Simulation summary

indium(III) oxide (In2O3) (space group No. 12); r2SCAN; avg. NN distance at the In site (6 neighbors): 2.222 angstrom
InSb3S3Te3 (space group Pm); r2SCAN+D3(BJ); avg. NN distance at the In site (6 neighbors): 2.843 angstrom